With optB88-vdW//rev-vdW-DF2, we obtain for dissociation of adsorbed Ir(cyclo[CCHCHCHCH])(CH₂CHCHCH₂) into Ir(CH₂CHCHCH₂)* and cyclo[CCHCHCHCH]* on Ir(100) (remark: this method puts whole depositions too far uphill; an adsorbate's ring lies on the surface, and has nearly left its metal) a reaction energy (each species adsorbed separately) of 0.34 eV.
Calculations on the reaction TaCl5* → TaCl4* + Cl* on Al-terminated Al3Ta(110) precovered with 7.2 Cl per nm² (1.4 nm² cell) with optB88-vdW//rev-vdW-DF2 (remark: the same calculation in rev-vdW-DF2 missed its lab check on clean surfaces' barriers; the barrier may be far too high, as the path may not begin at the reactant's lowest pose; the surface itself rearranges; counts from the reactant's rearranged layer; may include a further rebuilding of the surface; DFT didn't follow the whole path) yield an energy of the transition state relative to the gas-phase reactant of 0.41 eV.
Calculations on a layer of atomic O on the Rh(111) surface (14.2 O atoms/nm²) with r2SCAN+rVV10 on rescaled rev-vdW-DF2 geometries (remark: the same calculation in rev-vdW-DF2 missed its lab check on pure metals; the slab may have a lower magnetic state) yield a mean adsorption energy per O atom (O taken from gaseous H2O minus H2, negative if exothermic) of 0.86 eV.
Calculations on the aqueous cleavage of the Si-H bond of Si(OSiH3)(SiH3)2-H (a cluster model of silicon's native oxide) by water (helped by NH3) (3 further explicit waters, etchant at 1 mol/L, associative path) with LC-ωPBE-D3(BJ)/SMD//B3LYP-D4 (remark: this method missed its lab check) yield a Gibbs energy of the reactant complex relative to the separated reactants (25 °C) of 29.5 kJ/mol, a Gibbs energy of the first transition state relative to the separated reactants (Si-O forms and H transfer, 25 °C) of 42.0 kJ/mol, a Gibbs energy of the intermediate relative to the separated reactants (adduct, 25 °C) of 35.5 kJ/mol, a Gibbs energy of the second transition state relative to the separated reactants (Si-H breaks and H transfer, 25 °C) of 64.7 kJ/mol and a Gibbs energy of the product complex relative to the separated reactants (25 °C) of -59.1 kJ/mol.
Calculations on a thermal ALD recipe for Ni₂Al₃ that doses Ni(CH₂CHCH₂)₂ and then AlH₃(N(CH₃)₃) onto the Al-terminated Ni₂Al₃(10-11) substrate (doses: 10 Pa for 2 s then 100 Pa for 10 s, with 5 s purges) with a mean-field microkinetic model on optB88-vdW//rev-vdW-DF2 (worse than guessing on published processes) (remark: this model missed its lab check; growth from the precursor alone may be false; the precursor already loosens a ligand as it lands; the model has no sink for the precursor's carbon, so any that stays limits growth; the cycles deposit an excess of the co-reactant's metal, off the film's composition, with solid AlN favoured; the amount may depend on the film's assumed reach; the co-reactant alone keeps depositing its own metal) yield a net Al growth per cycle (400 °C) of 1.1e+07 atoms/nm² and a net Ni growth per cycle (400 °C) of 4.3 atoms/nm².
With DD-PBE0 on HSE06 geometries, we obtain for Mn on a lattice site in diamond-cubic Ge in Fd-3m, #227 (at the measured lattice, charge -1, spin 2, about Cs symmetry, nucleus: Ge with 3 Ge at 2.43 to 2.44 Å and 1 Mn at 2.46 Å, 2.46 Å from the atom with the most spin) a net spin on the atom (in its Voronoi cell) of 0.004 electrons.
With RPBE, we obtain for RuO₂ in P4₂/mnm, #136 (rutile-type structure, shear on (001) along [010], other stresses relaxed) (remark: the same calculation in r2SCAN missed its lab check) an ideal shear strength (first peak of the true stress) of 32.6 GPa.
With optB88-vdW//rev-vdW-DF2, we obtain for the reaction Ni(CH2CHCH2)(Cp)* → Ni(cyclo[CCHCHCHCH])(CH2CHCH2)* + H* on Ni/Si-terminated NiSi(111) precovered with 2.6 Si per nm² (1.16 nm² cell) (remark: the same calculation in rev-vdW-DF2 missed its lab check on clean surfaces' barriers; it binds differently on the clean surface) an energy of the transition state less that on the clean surface, both relative to the gas of 0.37 eV.
Calculations on Ta at an Ru site in a-Ru₇₀Ta₃₀ (site-averaged) with RPBE on r2SCAN geometries (remark: not checked against measurements; a learned potential made the glass; only 1 site gave a value; sites were chosen for an easy hop of the host's atom) yield a binding energy to a neighbouring Ru vacancy (positive if they attract) of 0.15 eV and a barrier to hop into a neighbouring Ru vacancy of 0.40 eV.
Calculations on the gas-phase dissociative electron attachment e⁻ + LaPhCl2 → LaCl2⁻ + Ph with CCSD(T)//ωB97X-D3(BJ) (remark: not checked against measurements) yield a thermochemical threshold energy at 0 K of 1.99 eV.
With G0W0@ωB97X-D3(BJ)//ωB97X-D3(BJ), we obtain for gaseous CHCl3 (name: trichloromethane) (remark: not checked against measurements) a binding energy of occupied level 6 (counted from the highest, with levels of like energy grouped) of 21.3 eV, a binding energy of occupied level 7 (counted from the highest, with levels of like energy grouped) of 25.6 eV and a binding energy of occupied level 8 (counted from the highest, with levels of like energy grouped) of 29.2 eV.
Calculations on a Sc-on-Al substitution complexed with a N vacancy in wurtzite AlN in P6₃mc, #186 (charge -1, spin 1, about Cs symmetry, nucleus: Sc with 3 N at 2.11 to 2.16 Å, part of the defect and with the most spin) with HSE06 hybrid DFT (remark: not checked against measurements) yield a quadrupole coupling eQVzz/h of ⁴⁵Sc of 12.5 MHz and a field-gradient asymmetry η of 0.63.